Bi₂AuS₃F (space group No. 11) was studied in PET-MAD-S 1.6 (machine-learned potential), where its volume equals 22.7 Å³ per atom.